DFT results

* CaBa<sub>4</sub>Se<sub>5</sub> (I4/mmm, No. 139): PET-OMat-S+D3(BJ) (machine-learned potential) lowest zone-centre optic mode frequency (negative when imaginary) 32.57 cm^-1
* HgIn<sub>2</sub>LaSi (I4mm, No. 107): DFT-HSE06 near-Fermi-level density of states (DOS, window half-width ≈ 0.2 eV) 0.315 states/eV per atom
* Al<sub>2</sub>Ga<sub>3</sub>BAs<sub>6</sub> (P3m1, No. 156), +0.8% (0001) biaxial strain: PET-OMAD-S (machine-learned potential) (remark: without LO-TO splitting) top zone-centre optical mode 619 cm^-1
* Sr2GaO4 (I4/mmm): DFT-PBEsol E<sub>f</sub> -2.29 eV/atom
* Ga<sub>2</sub>AgCaSi (Imm2, No. 44), lattice fixed to that of CaCuGa<sub>2</sub>Si: AM05 near-Fermi-level density of states (DOS, window half-width ≈ 0.2 eV) 0.190 states/eV per atom
* AlPdCuZr (F-43m, No. 216): DFT-r2SCAN resistivity ρ at 300 K 43.0 μΩ cm
* YRhP (P-62m): r2SCAN+SOC atomic volume 17.1 A^3/atom
* Hg2SnPbP4 (I-4): PET-OMat-S (machine-learned potential) Hill shear modulus 25.67 GPa, VRH-averaged elastic modulus E 65.77 GPa, elastic modulus C<sub>11</sub> 71.84 GPa, elastic modulus C<sub>12</sub> 38.80 GPa, elastic modulus C<sub>13</sub> 39.63 GPa, elastic modulus C<sub>33</sub> 70.79 GPa